Computed values

gallium zinc oxide (amorphous, 5 Ga per 1 Zn), Ga atom (bonded to 5 O at 1.80 to 2.29 Å), defect-free quenched configuration #3 by LAK on r2SCAN geometries (remark: such values missed their lab check; a learned potential made the glass) -> nuclear quadrupole coupling constant C_Q of ⁷¹Ga 27.5 MHz
amorphous In-Ga-Zn oxide (In:Ga:Zn = 1:4:1), Ga atom (with a share of the trapped electrons; neighbours O at 1.88, 1.93 and 2.01 Å; nearest metal Zn at 2.54 Å; 1.52 Å from the defect) at an O vacancy (charge 0; the missing O was bonded to 1 In, 2 Ga and 1 Zn; nearest metals Ga at 1.5 Å, Zn at 1.8 Å, In at 2.3 Å, Ga at 2.8 Å and Zn at 3.1 Å) by HSE06 on r2SCAN geometries (remark: such values missed their lab check; a learned potential made the glass) -> nuclear quadrupole coupling constant C_Q of ⁷¹Ga -27.5 MHz, EFG tensor asymmetry 0.48
indium gallium oxide (amorphous, 1 In per 2 Ga), Ga atom (bonded to 4 O at 1.82 to 1.92 Å) (the lower in coupling of 2 such), defect-free quenched configuration #6 by r2SCAN with semicore states (remark: such values missed their lab check; a learned potential made the glass) -> nuclear quadrupole coupling constant C_Q of ⁷¹Ga 11.4 MHz
gallium zinc oxide (amorphous, 2 Ga per 1 Zn), Ga atom (bonded to 5 O; 4.00 Å from the defect) at interstitial H (charge -1; as a hydroxyl; nearest metals Ga at 2.4 Å, Zn at 2.7 Å, Ga at 2.7 Å, Ga at 3.0 Å and Zn at 3.1 Å) by HSE06 on r2SCAN geometries (remark: such values missed their lab check; a learned potential made the glass; metals trap two of the electrons) -> nuclear quadrupole coupling constant C_Q of ⁷¹Ga 29.8 MHz
indium gallium oxide (amorphous, 1 In per 5 Ga), Ga atom (bonded to 5 O at 1.93 to 1.95 Å), defect-free quenched configuration #4 by r2SCAN with semicore states (remark: such values missed their lab check; a learned potential made the glass) -> nuclear quadrupole coupling constant C_Q of ⁷¹Ga 24.6 MHz